First-principles data

Crystal, Space group, Case, Functional, Remark, Result
freestanding (110)-oriented rutile SnO₂ (P42/mnm) film 4 cation layers thick, -, "2×1 supercell of 43 Å², on each face 1 O sites each replaced by 2 F", r2SCAN+rVV10, not checked against measurements, "surface relaxation of the metal-layer spacing d_1,2 compared with the bulk crystal (first layer outermost, mean of both surfaces) 0.5 %; surface relaxation of the metal-layer spacing d_2,3 compared with the bulk crystal (first layer outermost, mean of both surfaces) 0.0 %"
hexagonal TaN (tantalum nitride), P-6m2, "(10-10) cleavage with S replacing N atoms at the fracture plane, WC-type structure, 2.95 S per nm² or 1 per 4 primitive surface cells, neutral cell, cleaved between planes 1.70 Å apart, N-terminated on one side and Ta-terminated on the other", PBEsol on rescaled r2SCAN geometries, "not checked against measurements; may be of another magnetic state; the clean faces are a reconstruction, which may need heat to form", "change in relaxed work of separation per S atom (bulk-to-surface segregation energy, negative if embrittling) -3.27 eV; relative change in relaxed W_sep vs. the pure crystal -37.2 %; energy per unit cross-sectional area to cleave into two relaxed surfaces 2.64 J/m2"
β-phase Si₃N₄ (0001) surface with areal densities of 6.0 NH₂/nm² and 6.0 NH/nm², -, "band of the less bonded N-H stretch of hydrogen-bonded NH2 bonded to Hf and Si (one mode per cell) at the reacting site before the step N-HfCl3* + NH3 → N-HfCl2(NH2)* + HCl (earlier: HfCl4 binds at N-H and loses Cl as HCl), A_cell = 1.5 nm²", r2SCAN+rVV10, such values missed their lab check in r2SCAN+rVV10, harmonic vibrational frequency 3473 cm^-1; vibrational wavenumber in the harmonic approximation with hydrogen exchanged for deuterium 2543 cm^-1
a Ge dangling bond (backed by three Ge) near the interface of GeO2 on Ge(001), -, "0.9 Å into the Ge from interface 1, total charge 0, reaction: among the atoms of Ge• + NH3, a step that breaks Ge-Ge and N-H and forms Ge-H and Ge-N", LC-ωPBE + transition-state theory with a kT/h prefactor, "one path at one site in one model; a more direct path may be much lower; an end point may not be fully relaxed; may include a change elsewhere in the stack; more than one step, with one saddle converged; not checked against measurements", log10 of the forward rate constant (s⁻¹) from the ZPE-corrected barrier at 125 °C -12.1; log10 of the forward rate constant (s⁻¹) from the ZPE-corrected barrier at 400 °C -1.7
CH₂CH₂I adsorbed on Ru(0001) precovered with 2.9 tmm per nm², -, "1.02 nm² cell, tmm: trimethylenemethane", optB88-vdW//rev-vdW-DF2, the same calculation in rev-vdW-DF2 missed its lab check on clean surfaces; an adsorbed state may be short-lived, "formation energy (gas-phase references: CH₄, HI, H₂) 1.96 eV"
Rh at the symmetric Σ17 [001] tilt grain boundary with (530) boundary plane in bcc Mo, -, 1 solute atom per 0.87 nm², r2SCAN, not checked against measurements, "solute energy at the most stable free-surface site on either side of the fracture, relative to substitutional solution in bulk Mo (negative = segregates) -1.49 eV"
ZnSe (zinc selenide), -, "H interstitial defect paired with a H interstitial defect, charge 0, atom: Se with 4 Zn at 2.44 to 2.49 Å, 2.9 Å from the defect", r2SCAN, -, ground-state Bader charge of Se -0.79 e; Δq_Bader(Se) relative to the pristine bulk 0.01 e
"a-SiC:H (42 at.% H, Si₄₀C₄₄H₆₀)", -, "reaction Si-C + HCl → Si-Cl + H-C of one molecule with one Si-C bond, at one 1.89 Å bond picked for a low product, with the attacked Si bonded to 4 C, and the leaving C to 1 H and 3 Si at angles of 84°, 113° and 116° to the bond, at the transition state", r2SCAN+rVV10, the glass is a bond-switching model, Bader charge on the attacked Si atom 2.76 e; atoms-in-molecules (AIM) net charge of the leaving carbon -1.80 e; Bader charge q of the Cl from the incoming molecule -0.65 e; Bader effective charge of the H atom that undergoes transfer 0.24 e